First-principles data

DFT (r2SCAN) gives the (101) face of Pd5GaP (P4/mmm) (Pd termination above Pd and Pd) a vacuum work function of 4.39 eV.